First-principles data

Q: What does BLYP give for phosphorus on the arsenic site in chalcopyrite ZnSnAs2 (on 1 of 16 sublattice sites) (remark: doubtful: it includes the strain energy of another functional's geometry)?
A: The energy of substitution is -0.04 eV.

Task: estimate the r2SCAN+rVV10 result for chromium on the cobalt site in Heusler FeCo2Ge (on 1 of 16 sublattice sites) (remark: doubtful: it includes the strain energy of another functional's geometry).
Answer: energy of substitution 0.91 eV

Q: What does MACE-MPA-0 (machine-learned potential) give for Sn substituting for Tl in YPdTl in P31m (1 in 9)?
A: The energy of substitution is -0.92 eV.

Task: estimate the PBEsol result for nitrogen on the oxygen site in Li2O in No. 136 (on 1 of 8 sublattice sites).
Answer: energy of substitution 5.68 eV

Task: estimate the PBEsol result for Sn substituting for Al in Cu2GaAlSe4 in I-42m (1 in 5).
Answer: energy of substitution 1.81 eV

Task: estimate the r2SCAN result for O substituting for N in Hf3Zr3C4N2 in P-3m1 (1 in 6).
Answer: energy of substitution -1.78 eV

Q: What does optB88-vdW give for bismuth on the tin site (site 1 of 2) in ordered Sr0.5Ca0.5SnTe2 in No. 10 (on 1 of 8 sublattice sites) (remark: doubtful: it includes the strain energy of another functional's geometry)?
A: The energy of substitution is 1.25 eV.

Q: What does SevenNet-l3i5 (machine-learned potential) give for copper on the gold site in Pd3AuTe8 in No. 12 (on 1 of 4 sublattice sites)?
A: The energy of substitution is 0.18 eV.